optB88-vdW//rev-vdW-DF2 predicts that the reaction Mo((CH3)3CN)2(N(CH3)2)2* + O* → Mo(CH3C(CH2)(CH3)N)((CH3)3CN)(N(CH3)2)2* + OH* on Mo(110) (remark: this method puts whole depositions too far uphill) has a reaction energy (each species adsorbed separately) of 0.87 eV.
r²SCAN+rVV10 gives layered hexagonal Al₀.₇₅Sc₀.₂₅N alloyed with In (12.5% of the cation sublattice), flat layers imposed (stress-free, one quasi-random Al30Sc12In6N48 cell) a mean Bader charge of Al of 2.51 e, a mean Bader charge of In of 1.62 e, a mean Bader charge of Sc of 1.89 e and a mean Bader charge of N of -2.24 e.
LAK on r²SCAN geometries gives a Zn atom (bonded to 5 O; 3.70 Å from the defect) at an O vacancy holding one H (charge +1; as H on metal; the missing O was bonded to 3 In and 1 Ga; nearest metals In at 2.1 Å, In at 2.2 Å, Ga at 2.3 Å, In at 2.3 Å and Ga at 3.3 Å) in InGaZnO₄ in the amorphous state (remark: such values missed their lab check; a learned potential made the glass) a quadrupole coupling C_Q of ⁶⁷Zn of -8.8 MHz.
ωB97M-V//ωB97X-D3(BJ) predicts that loss of Cl⁻ from gaseous GeCl₂I₂⁻ to give GeClI₂ (remark: not checked against measurements) has a dissociation energy at 0 K of 2.46 eV.
r²SCAN predicts that a-In-Ga-Zn-O (In:Ga:Zn = 3:1:2) containing an H_i defect (charge +1, as a hydroxyl whose O is bonded to In at 2.11 Å, In at 2.14 Å, with the next O 1.72 Å from H) (remark: a learned potential made the glass; this method's wavenumbers just missed their lab check) has a harmonic O-H stretch wavenumber of 3270 cm-1, a O-H bond length of 0.988 Å and a Bader charge of H of 0.60 e.
binary-encounter-Bethe (BEB) theory on Hartree-Fock orbitals with an ωB97M-V threshold predicts that gaseous PMe2 (name: dimethylphosphorus) (remark: not checked against measurements) has an electron-impact ionization rate coefficient (Maxwellian electrons, kT = 2 eV) of 4.8e-16 m³/s, an electron-impact ionization rate coefficient (Maxwellian electrons, kT = 3 eV) of 3e-15 m³/s, an electron-impact ionization rate coefficient (Maxwellian electrons, kT = 5 eV) of 1.6e-14 m³/s and an electron-impact ionization rate coefficient (Maxwellian electrons, kT = 10 eV) of 7.5e-14 m³/s.
ωB97M-V/SMD//B3LYP-D4 with 12 explicit outer waters predicts that Sb(OH)₃(aq) + H₂O = Sb(OH)₄⁻ + H⁺ (remark: this method missed its lab check; the method's mean absolute error on like measurements is 1.6 log units) has a pKa at 25 °C of 12.2 and a standard Gibbs energy of reaction at 25 °C of 69.7 kJ/mol.
ωB97X-D3(BJ) predicts that the gas-phase ligand exchange TaCl5 + Si2H6 → TaHCl4 + SiH3SiH2Cl has a Ta-Cl distance (reacting bond in the first reactant) of 2.27 Å, a Ta-Cl Mayer bond order (reacting bond in the first reactant) of 1.22, a Hirshfeld charge on the Ta in the first reactant of 0.61 e, a Si-H distance (reacting bond in the second reactant) of 1.49 Å, a Si-H Mayer bond order (reacting bond in the second reactant) of 0.95 and a Hirshfeld charge on the Si at the reaction site in the second reactant of 0.2 e.